Computed values

Ca2Al3Ga5 in Amm2
functional: PET-OMat-S (machine-learned potential)
volume: 21.1 Å³/atom